First-principles data

Crystal	Space group	Functional	Conduction-band density of states effective mass [mₑ]	Hole density-of-states effective mass [mₑ]	Closest approach in energy of the next band to the lowest conduction band in the vicinity of the CBM [eV]	Smallest principal value of the conduction-band effective mass tensor [mₑ]	m*e along the heaviest axis [mₑ]	Energy separation between the CBM and the opposite-spin conduction band edge [eV]
hafnium molybdate	P-3m1, #164	r²SCAN+rVV10	2.46	12.18	0.00	0.74	10.41	0.00